Crystal; System; Functional; Remark; Infrared intensity (per cell, summed over both in-plane directions) [km/mol]
otherwise hydrogen-covered silicon (110) face; band of the Si-H stretch of SiH bonded to Ge (one mode per cell) at the reacting site after the step SiH3* → SiH* + H2(g) (at two bonded surface atoms (Ge-SiH3 and Ge-H)), 1.3 nm² supercell; GGA-PBEsol; "not checked against measurements; the product may have lower forms; rough, from few k-points"; 250